Computed values

* gaseous RhCl4⁺, singlet, cation of: rhodium tetrachloride: ωB97X-D3(BJ) Hirshfeld charge on the Rh atom 0.64 e, Hirshfeld charge on each Cl atom 0.09 e
* Ru(EtCp)2 adsorbed on bare monoclinic WO3(001), molecularly adsorbed at 0.92 per nm²: r2SCAN+rVV10 (remark: the gap nearly closes, so it's sensitive to the cell and method) net Bader charge on the adsorbate 0.38 e, vacuum level shift on adsorption -1.46 eV, magnitude of the adsorbate's Hirshfeld spin moment 0.34 μB